DFT results

K2SbNbO6 (space group Fm-3m)
functional: PBEsol
remark: doubtful
hole eff. mass (directional harmonic avg.): 1.335 m_e

In3Ni2 (space group P-3m1), under an applied pressure of 4 GPa
functional: PBE+SOC
density of states within about 0.2 eV of the Fermi energy: 0.318 states/eV per atom

Ti3WS3Se5 (space group Pm)
functional: PBE+D3(BJ)
V/N: 20 Å³ per atom

SnNiCoSi (space group P4mm), -0.5% isotropic strain within the (001) plane
functional: AM05
⟨vF⟩: 3.342 10⁵ m/s
energy relative to the unstrained structure: 0.385 meV/atom
average in-plane stress (σxx + σyy)/2 (tensile > 0): -0.651 GPa

InAuO (space group P4/mmm)
functional: AM05
density of states within about 0.2 eV of the Fermi energy: 0.319 states/eV per atom
⟨vF⟩: 5.657 10⁵ m/s

GaTlSSe (space group P-6m2)
functional: LDA
computed minimum direct band gap: 0.155 eV

CdSiSe2 (space group P-6m2)
functional: LDA+SOC
remark: doubtful
density of states within about 0.2 eV of the Fermi energy: 0.085 states/eV per atom

CoMn (space group P4/mmm)
functional: PBE
total magnetic moment per atom: 0.4 Bohr magnetons per atom

NbVTe4, freestanding sheet
functional: PBEsol
total magnetic moment per atom: 0.3 Bohr magnetons per atom

Zn2NBr, sheet, +1% biaxial strain in its plane
functional: PBEsol+SOC
E_vac − E_VBM: 4.4 eV

AlGaN2 (space group P3m1), -3% isotropic strain within the (0001) plane
functional: revPBE+D3(BJ)
effective mass of electrons: 0.26 m_e

WTiNa2O6 (space group R3), under uniaxial strain of -1.5% in the [11-20] direction
functional: PBE
V/N: 12 Å³ per atom

Al4P3Bi (space group Amm2)
functional: PBE
lowest zone-center optical phonon frequency (negative if imaginary): 39.46 cm^-1

Hg-1223 (Cu3Ca2Ba2HgO8), under uniaxial strain of +2.4% in the [100] direction
functional: PBEsol
V/N: 15 Å³ per atom

SnAl2BaO6 (space group R32)
functional: PBEsol
computed energy band gap: 0.3 eV

Co3Pd (space group Imm2), -1.2% biaxial strain in the (010) plane
functional: PBEsol
V/N: 11 Å³ per atom